Calculated properties

According to PBEsol on HSE06 geometries, Hf on Al's site next to Zr on Al's site in wurtzite AlN (space group P63mc) (charge 0, spin 1, about Cs symmetry, nucleus: Al with 4 N at 1.85 to 1.89 Å, 3.23 Å from the atom with the most spin, mean of 2 alike) (remark: the ground state is unsure) has a ²⁷Al C_Q of 2.41 MHz and a Voronoi atomic spin population ρ of 0.010 electrons.

According to HSE06, the Ge_Al-N_O associate in sapphire (Al₂O₃) (charge -1, spin 1/2, about C1 symmetry, nucleus: Al with 6 O at 1.82 to 1.99 Å, 3.59 Å from the atom with the most spin) (remark: this charge is never the stable one) has a ²⁷Al C_Q of -3.37 MHz, a η of 0.88, a Voronoi atomic spin population ρ of 0.003 electrons, a net s-electron spin within the atom's projector augmented-wave sphere of 0.001 electrons, a site-projected net spin of p character (PAW sphere) of 0.001 electrons and a d contribution to the site's PAW-sphere spin magnetisation of 0.001 electrons.